{"formula": "fluorinated bixbyite Y2O3(111), with 3.1 bridging F per nm²", "case": "surface Y atom (bonded to 5 O, and to S of the adsorbate; 1.4 Å below the adsorbate-free surface's top heavy atom; one of 3 alike) beside reacted EtSH (split into C2H5S (on Y) and H (on O)), coverage 0.52 per nm²", "xc": "r2SCAN on r2SCAN+rVV10 geometries", "remark": "other products may be lower", "Bader charge of Y (ground state) [e]": 2.20, "Bader charge of Y (with the core hole, counting its charge) [e]": 2.48, "range of the initial-state Y 3d5/2 shifts over the like atoms (highest less lowest) [eV]": 0.41}